hybrid DFT (HSE06) run on C8H8OS (space group P21/c) finished: computed band gap = 2.8 eV
DFT (r2SCAN) run on Nb4Mo2Sn3C3 (space group C2/c, monoclinic) finished: computed band gap = 0.0 eV
r²SCAN+rVV10 run on ordered KNaTe0.5S0.5 (space group P4mm, tetragonal) finished: computed band gap = 2.5 eV
GW (G0W0@HSE06) run on Ba2CrMoO6 (space group I4/mmm) finished: computed band gap = 1.6 eV
hybrid DFT (HSE06) run on K3MnCr2Se6 (space group C2/m, monoclinic) finished: computed band gap = 0.3 eV
hybrid DFT (HSE06) run on NaBa4U3O12 (space group Im-3m, cubic) finished: computed band gap = 3.8 eV
DFT (r2SCAN) run on CdAlRhO4 (space group P4_122, tetragonal) finished: computed band gap = 2.0 eV
hybrid DFT (HSE06) run on C28H8F10S4 (space group P-1, triclinic) finished: computed band gap = 1.9 eV
hybrid DFT (HSE06) run on Cs3HI2 (space group P-3m1, trigonal) finished: computed band gap = 4.0 eV
DFT (r2SCAN) run on olivine-type NaGdGeO4 finished: computed band gap = 4.3 eV
DFT (r2SCAN) run on Ca3Ni8Pd (space group R-3m, rhombohedral) finished: computed band gap = 0.0 eV
hybrid DFT (HSE06) run on Cu2ZnGeTe4 (space group I-4, tetragonal) finished: computed band gap = 0.6 eV
hybrid DFT (HSE06) run on ScRhAu2 (space group I4/mmm, tetragonal) finished: computed band gap = 0.0 eV
r²SCAN+rVV10 run on KH2TeCl8 (space group P-1, triclinic) finished: computed band gap = 0.0 eV
r²SCAN+rVV10 run on InSnSbS (space group R3m, rhombohedral) finished: computed band gap = 0.0 eV
hybrid DFT (HSE06) run on RbEu2I5 (space group P21/c) finished: computed band gap = 3.5 eV
DFT (r2SCAN) run on W3Mo (space group Immm) finished: computed band gap = 0.0 eV
hybrid DFT (HSE06) run on PdSbAs (space group P2_13, cubic) finished: computed band gap = 0.0 eV
hybrid DFT (HSE06) run on KCuTiSeS2 (space group P2_1/m, monoclinic) finished: computed band gap = 0.5 eV
DFT (r2SCAN) run on RhPd12Ag3 (space group P4/mmm, tetragonal) finished: computed band gap = 0.0 eV
GW (G0W0@r²SCAN) run on Zn2SiO4 phase III finished: computed band gap = 5.8 eV; vs lab value: Zn2SiO4 (willemite, R-3): band gap 5.4 eV
r²SCAN+rVV10 run on BiMnSe2 (space group R-3m, rhombohedral) finished: computed band gap = 0.0 eV
hybrid DFT (HSE06) run on K6SI2Cl2 (space group C2/m, monoclinic) finished: computed band gap = 3.0 eV
hybrid DFT (HSE06) run on ordered Rb0.25K0.75H (space group Pm-3m, cubic) finished: computed band gap = 4.1 eV